Computed values

When AlAsSiSe (space group P3m1) is calculated with HISS+SOC, the calculated E_gap is 1.89 eV. We ran OFR2 on Ca2PtAuN (space group P4/mmm) and found that its volume per atom is 18.9 Å³/atom. When ordered Cd0.25Hg0.25Zn0.5S (space group P-42m) is calculated with HSE06, the formation energy is -0.73 eV/atom. When Cd3HgZn3Te7 (space group R3m) is calculated with PET-MAD-S 1.6 (machine-learned potential) (remark: without LO-TO splitting), the ω_max(Γ) is 192 cm⁻¹.